First-principles data

RbMnCl4 (P21/c, no. 14)
functional: r2SCAN+U+rVV10
ΔHf: -1.61 eV atom⁻¹

ZrReTc (Imma, no. 74)
functional: r²SCAN
elastic shear modulus: 40 GPa
Young's modulus of elasticity: 114 GPa

Ba2CrRuO6 (R-3m, no. 166)
functional: r2SCAN+U
crystallographic density Dx: 6.54 g/cm3
decomposition energy (negative if stable): 10 meV atom⁻¹

Eu7O7Br4 (R3m, no. 160)
functional: PBE
magnetization M: 1.06 μ_B/atom

Cs2TlCrCl6 (Fm-3m)
functional: r2SCAN+U+rVV10
highest magnetic moment on any atom: 2.77 μB
Js: 0.00 T
energy change from FM to the most stable non-FM ordering: -5 meV per magnetic atom

Tl2PtF6 (Fm-3m)
functional: r²SCAN
magnetization M: 0.00 μ_B/atom

double perovskite Sr2NiReO6
functional: r2SCAN+U+rVV10
crystallographic density Dx: 7.11 g/cm3
N(EF): 0.391 per eV per atom

BaOsNbO6 (P312, no. 149)
functional: r2SCAN+rVV10
highest magnetic moment on any atom: 1.39 μB
Js: 0.00 T
energy change from FM to the most stable non-FM ordering: -9 meV per magnetic atom

Cs2WO4 (Pnma, no. 62)
functional: HSE06
theoretical band gap Eg: 6.18 eV

Hf5CuSb3 (P63/mcm, no. 193)
functional: PET-MAD corrected by r2SCAN
melting enthalpy normalized to the cold crystal's volume: 2.00 kJ/cm³

KSnCl3 (Pnma, no. 62)
functional: G0W0@r2SCAN, before the exciton
theoretical G0W0 band gap without excitonic effects: 5.04 eV

LuIrPtIn (F-43m)
functional: r²SCAN
magnetization M: 0.00 μ_B/atom

Ac2NiFeO6 (R-3, no. 148)
functional: r2SCAN+U
V/N: 12.3 A^3/atom

Y2Te3 (P-31m, no. 162)
functional: PBE
ΔHf: -1.40 eV atom⁻¹

YIrPtGa2 (P4/nmm, no. 129)
functional: PBE
incompressibility: 128 GPa

ZrTiNi2Sn2 (R3m)
functional: r²SCAN
ΔHf: -0.66 eV atom⁻¹